MS2 predicts that MgYAuPb (space group F-43m, no. 216) (+1% (001) biaxial strain) (remark: doubtful) has an energy relative to the unstrained cell of 0.067 meV/atom.